Q: What does DFT (PBEsol) give for a 3-atom Nb cluster on θ-TaN(0001) with a full layer of NH in the sites of the next N (remark: an idealized termination; the same calculation in r2SCAN+rVV10 missed its lab check; reactions weren't searched for, so a lower one may exist)?
A: The energy of the surface-bond-breaking configuration relative to the lowest-energy intact configuration is -5.94 eV.